r²SCAN+rVV10 gives a film of I4/mmm Sr₂ZnN₂(001) on Fd3̄m germanium(100), coincidence cell 4 an interface separation energy of 0.939 J m⁻², a shortest distance across the interface of 1.83 Å and an interface dipole of -2.47 eV.